According to r²SCAN, the (001) face of Mo$_{5}$NbW$_{6}$ (space group Immm) (slab thickness = 13.4 Å) (remark: doubtful) has a DOS near E$_{F}$ (about ±0.2 eV) of 0.608 states/eV per atom. According to r²SCAN-L, neutral copper in an interstitial position in IrO$_{6}$PoRb (space group P312) (27-atom host supercell, chemical potentials taken from the elemental phases) (remark: doubtful: it includes the strain energy of another functional's geometry) has an E$_{f}$ of 1.3 eV. At the GGA-PBEsol level, AgAu$_{3}$Cu$_{4}$Pt$_{6}$ (space group P1) shows a DOS near E$_{F}$ (about ±0.4 eV) of 0.660 states/eV per atom and a Pt$_{3}$Ag$_{2}$Cu$_{2}$–Pt$_{3}$Au$_{2}$Cu$_{2}$ mixing energy (C2/m endmembers as reference) of -2.195 meV atom⁻¹. According to HSE, oxygen-site nitrogen (site 1 of 3) in Ga$_{2}$O$_{4}$Sn (space group Ama2) (1 out of 24) (remark: doubtful: it includes the strain energy of another functional's geometry) has a ΔE$_{sub}$ of 4.5 eV. According to r²SCAN+D3(BJ)-ATM, gallium-site indium (site 1 of 4) in ordered GaP$_{0.25}$Sb$_{0.75}$ (space group R3m) (1 out of 16) has a DOS near E$_{F}$ (about ±0.4 eV) of 0.045 states/eV per atom. According to GGA-PBEsol, tantalum-site zirconium in C$_{5}$Si$_{3}$TaTi (space group P3m1) (1 out of 4) has a DOS near E$_{F}$ (about ±0.4 eV) of 0.205 states/eV per atom. According to HSE, a slab model of the (11$\bar{2}$0) surface of CrLiSe$_{2}$ (≈7-Å-thick layer, film plane {110} in the underlying cubic frame, outermost Li exchanged for Na) has a magnetization M of 0.8 μ_B/atom. According to DFT-LDA, a sheet of Bi3S4 (space group R-3m) (1 layer) (remark: doubtful) has a work function Φ of 5.1 eV. According to TM, the (100) face of AgCu$_{2}$Ni (space group I4/mmm) (slab thickness = 9.3 Å) has a work function Φ of 4.7 eV. At the r²SCAN+D3(BJ)-ATM level, ClF$_{2}$K (space group R$\bar{3}$m) shows a theoretical minimum vertical band gap of 3.893 eV. According to PET-OMAD-S+D3(BJ) (machine-learned potential), Al$_{2}$GaPSb$_{2}$ (space group Cm) has a lowest zone-centre optic mode frequency (negative when imaginary) of 56.87 cm⁻¹. At the MS1 level, Nb3Ru4In (space group R-3m) shows a DOS near E$_{F}$ (about ±0.4 eV) of 1.003 states/eV per atom.